Compound; Space group; Case; Method; Remark; Result
Sc2MoAl2Ga; C2/m; -; DFT (r2SCAN); -; "minimum distance from Sc to its nearest neighbors 3.062 Å; d_max from Sc to its first coordination shell 3.390 Å"
YScInN3; I4mm; (001) biaxial strain, ε = +1.6%; DFT (r2SCAN); doubtful: two programs disagree under PBEsol; minimum distance from Sc to its nearest neighbors 2.203 Å
Sc2GaAlN4; P2/m; -; DFT (r2SCAN); -; "minimum distance from Sc to its nearest neighbors 2.188 Å; d_max from Sc to its first coordination shell 2.238 Å"
LaScTa2O8; C2; -; DFT (r2SCAN); -; "minimum distance from Sc to its nearest neighbors 2.167 Å; d_max from Sc to its first coordination shell 2.542 Å"
Sc2InAlN4; C2/m; -; DFT (r2SCAN); -; "minimum distance from Sc to its nearest neighbors 2.173 Å; d_max from Sc to its first coordination shell 2.323 Å"